rubidium magnesium phosphate in Pna2<sub>1</sub>
functional: DFT-r2SCAN
number of electrons in occupied 4p states per Rb atom: 6.0
Rb 4p-band center vs. VBM (occupied states): -8.74 eV
number of electrons in occupied 3p states per P atom: 1.0
P 3p-band center vs. VBM (occupied states): -4.62 eV
number of electrons in occupied 2p states per O atom: 5.2
O 2p-band center vs. VBM (occupied states): -2.32 eV